Simulation summary

| formula | symmetry | system | method | remark | result |
|---|---|---|---|---|---|
| V2Mn | I4/mmm | double counting: fixed, bands: pbesol, kelvin: 600 | PBEsol+DMFT at 600 K with a fixed double counting | - | magnetic-ion share of the DMFT DOS at the gap edge where that share is smaller (0 if gapless or if a wide band sets the gap) 0.00 %; DMFT average long-lived local moment per Mn atom 0.07 μ_B |
| rhodium palladium silicide Rh2PdSi3 | P-62m | - | r2SCAN | - | crystallographic density D_x 7.34 g cm⁻³; ΔE vs. competing phases 173 meV per atom; atomisation energy per atom 5.41 eV per atom; electronic DOS g(E_F) 0.43 per eV per atom |
| molybdenum technetium bromide MoTcBr7 | P-1 | - | r2SCAN+rVV10 | - | crystallographic density D_x 4.92 g cm⁻³; ΔE vs. competing phases 4 meV per atom; atomisation energy per atom 3.21 eV per atom |
| RuCoVTiAs2 | P21/m | - | r2SCAN | - | maximum atomic magnetic moment μ_max 1.76 μ_B; spontaneous magnetization 0.00 T; magnitude of the spin polarization at the Fermi level 0.00 % |
| CuInO(AsO4) | C2/c | - | r2SCAN+rVV10 | - | maximum atomic magnetic moment μ_max 0.66 μ_B; spontaneous magnetization 0.00 T; energy gain of the FM state over the most stable alternative spin configuration -13 meV per magnetic atom |
| B5O3N3 | Cc | - | r2SCAN | - | K_0 82 GPa |
| LuVO3 | Pnma | - | a test of r2SCAN+U's magnetic order (no splitting calculated) | not an altermagnet | HSE06 mean altermagnetic band splitting 0.000 eV |
| Gd4O5 | C2/m | - | r2SCAN | the magnetic order is undecided | magnetic moment per atom 0.00 μB/atom |
| silver tin arsenide Ag3Sn6As | P-3m1 | - | r2SCAN | - | crystallographic density D_x 7.29 g cm⁻³; ΔE vs. competing phases 146 meV per atom; atomisation energy per atom 2.97 eV per atom; electronic DOS g(E_F) 0.25 per eV per atom |
| chromium germanide CrGe3 | Pmma | - | r2SCAN | - | maximum atomic magnetic moment μ_max 2.74 μ_B; spontaneous magnetization 0.00 T; magnitude of the spin polarization at the Fermi level 0.00 % |
| ruthenium trioxide | Cmcm | - | r2SCAN+rVV10 | - | crystallographic density D_x 5.40 g cm⁻³; ΔE vs. competing phases 217 meV per atom; atomisation energy per atom 4.54 eV per atom; electronic DOS g(E_F) 0.38 per eV per atom |
| Yb3MnAsF5 | P63mc | - | r2SCAN+U | - | calculated band-gap energy 0.00 eV |
| NbCu4 | Pmma | - | r2SCAN | - | crystallographic density D_x 9.06 g cm⁻³; ΔE vs. competing phases 14 meV per atom; atomisation energy per atom 4.40 eV per atom; electronic DOS g(E_F) 0.30 per eV per atom |
| potassium palladium germanide K2Pd3Ge | R-3m | - | r2SCAN-L | - | formation energy per atom -0.25 eV per atom |
| thulium lutetium osmium telluride Tm4LuOsTe4 | P-1 | - | r2SCAN+rVV10 | 4f moments left out | magnetic moment per atom 0.00 μB/atom |
| aluminum tantalum nitride AlTa3N6 | R3 | - | r2SCAN | - | crystallographic density D_x 9.83 g cm⁻³; ΔE vs. competing phases 164 meV per atom; atomisation energy per atom 6.80 eV per atom |
| molybdenum boride Mo4B | Cmcm | - | r2SCAN | - | crystallographic density D_x 9.68 g cm⁻³; ΔE vs. competing phases 19 meV per atom; atomisation energy per atom 5.93 eV per atom; electronic DOS g(E_F) 0.56 per eV per atom |
| copper nickel oxide Cu2NiO3 | Pmmn | - | r2SCAN+U+rVV10 | - | formation energy per atom -0.93 eV per atom |
| ScMoO2 | P-1 | no spin | r2SCAN | - | volume 12.6 Å^3/atom |
| Hf-In-Ga compound HfInGa2 | Cmcm | - | r2SCAN | - | crystallographic density D_x 9.20 g cm⁻³; electronic DOS g(E_F) 0.33 per eV per atom |
| Y2MgPdO5 | P42/mmc | - | r2SCAN | - | volume 12.3 Å^3/atom |
| Cs2SbBr6 | Fm-3m | - | HSEsol | - | volume 34.9 Å^3/atom |
| niobium cobalt germanide Nb5Co4Ge | C2/m | - | r2SCAN | the magnetic order is undecided | magnetic moment per atom 0.00 μB/atom |
| FeOsO4 | P-421m | - | r2SCAN | - | crystallographic density D_x 8.15 g cm⁻³; ΔE vs. competing phases 10 meV per atom; atomisation energy per atom 5.38 eV per atom |